near-interfacial O vacancy in the am-Al₂O₃/ZnO(11-20) heterostructure, 1.3 Å deep in the a-Al₂O₃ layer measured from interface 2, bonded to 2 Al and 1 Zn by HISS (remark: one site in one model; shallow levels aren't counted; a lower structure may be missing) -> stable charge state for E_F from E_V to E_C in ZnO 2 e